compound	system	theory	shortest Y-Cl distance (center to ligand) [Å]	longest Y-Cl distance (center to ligand) [Å]	Y-N distance [Å]	Cl-Y-Cl angle [degrees]	smallest Cl-Y-N angle [degrees]	largest Cl-Y-N angle [degrees]
gaseous YCl2(NHtBu)	name: (tert-butylamido)dichloroyttrium	ωB97X-D3(BJ)	2.459	2.474	2.106	123	112	125